First-principles data

Crystal, Symmetry, System, Functional, Remark, Result
TiBr2 (titanium(II) bromide), C2/m, "neutral vacancy on the bromine sublattice (site 2 of 2), 36-site supercell", rVV10, -, net spin moment of the cell 1 μB; largest spin moment on one atom 0.866 μB
BaZn2B2O6, P-1, "substitutional aluminum impurity at the zinc site, 1/6 substitution", PBEsol, -, net spin moment of the cell 1 μB; largest spin moment on one atom 0.100 μB
β-magnesium molybdate, -, "substitutional phosphorus impurity at the magnesium site (site 1 of 2), 25% P doping", PBEsol+SOC, -, "net spin moment of the cell 0.998 μB; largest orbital moment on one atom, in size 0.057 μB"
NiTa2O6, P42/mnm, "As substituting for Ni, 1 in 4", r2SCAN, -, net spin moment of the cell 5 μB; largest spin moment on one atom 1.558 μB
Mo3VTe8, P-6m2, "neutral vacancy on the tellurium sublattice (site 3 of 4), 36-site supercell", rVV10, -, net spin moment of the cell 4.97 μB; largest spin moment on one atom 1.014 μB
Ti2Ta2Co, I4/mmm, "neutral Co-on-Ta antisite, 25-atom cell", PBEsol, doubtful, net spin moment of the cell 1.159 μB
W3Se2Te4, P3m1, "substitutional tantalum impurity at the tungsten site (site 2 of 3), 1/12 substitution", PBEsol, doubtful, net spin moment of the cell 0.000 μB; largest spin moment on one atom 0.000 μB
In7AlAs3Sb5, P3m1, "substitutional tin impurity at the aluminum site, 1/4 substitution", r2SCAN+D3(BJ), "doubtful: the moment doesn't fit the electron count, so bands are partly filled on this k-mesh", net spin moment of the cell 0.651 μB; largest spin moment on one atom 0.109 μB
InSiTe3, P-31m, "substitutional tungsten impurity at the tellurium site, 1/18 substitution", rev-vdW-DF2, "doubtful: the moment doesn't fit the electron count, so bands are partly filled on this k-mesh", net spin moment of the cell 0.768 μB; largest spin moment on one atom 0.486 μB
Sn6GeSi5, P3m1, "neutral vacancy on the tin sublattice (site 4 of 6), 36-site supercell", LDA, doubtful, net spin moment of the cell 0.054 μB
Ga8RhSe7, C2/m, close pair, rVV10, doubtful, net spin moment of the cell 0.122 μB; largest spin moment on one atom 0.029 μB
GdH2O2Cl, P2_1/m, "substitutional zirconium impurity at the gadolinium site, 1/4 substitution", HSE06, -, net spin moment of the cell 22 μB; largest spin moment on one atom 6.957 μB
stannite-type copper zinc tin sulfide, -, "substitutional manganese impurity at the copper site, 12.5% Mn doping", WC, "doubtful: the moment doesn't fit the electron count, so bands are partly filled on this k-mesh", net spin moment of the cell 4.488 μB; largest spin moment on one atom 4.178 μB
BaSn2O3, Pnna, "neutral Sn vacancy, 24-atom cell", PBEsol, doubtful, net spin moment of the cell 0.333 μB; largest spin moment on one atom 0.068 μB
CuWO3F2, P2_1/m, "substitutional nickel impurity at the copper site, 1/4 substitution", PBEsol, -, net spin moment of the cell 5 μB; largest spin moment on one atom 1.717 μB
KNaOsCl6, P312, "substitutional lead impurity at the sodium site, 1/6 substitution", BEEF-vdW, -, net spin moment of the cell 11 μB; largest spin moment on one atom 1.437 μB